Formula  Space group  Functional  Remark  net magnetization [μ_B/atom]
Zr5Ge3  P63/mcm  DFT-r2SCAN  -  0.0
Ca23ZrW7PoO48  P-1  r2SCANh  -  0.0
La₇Ni₈HfO₁₆(O₂)₈  P1, #1  r2SCAN+U  the magnetic order is undecided  0.2
Sr9In2As6Te3  Aem2  r2SCAN+rVV10  -  0.0
Li10Ca5SnSi4S20  I222  r2SCAN+rVV10  -  0.0
CsNb₃SnSb₂  C2/m, #12  r2SCAN+rVV10  -  0.0
Li₃LaN₂  Pmc2₁, #26  DFT-r2SCAN  -  0.0
TbIr₃B₂  P6/mmm, #191  DFT-r2SCAN  4f moments left out  0.0
ZrSiO  P4/nmm, #129  DFT-r2SCAN  -  0.0
Ta2Ir2AlSb  I-42d  DFT-PBEsol  -  0.0
Hf₁₂Ti₃₅Si  Amm2, #38  DFT-r2SCAN  -  0.0
Ti₃SnO₈  P2, #3  DFT-r2SCAN  -  0.0